Calculated properties

When the ligand transfer F* + GaCl3 → Cl* + GaFCl2, which hands Cl to a top In atom (originally bonded to 3 O and 3 F) on surface-fluorinated bixbyite In₂O₃(111) (F coverage: 3.4 atoms/nm²) (periodic surface cell, 1.78 nm² in area) is calculated with r2SCAN+rVV10, the r(Cl–In) for the newly formed bond, product is 2.62 Å.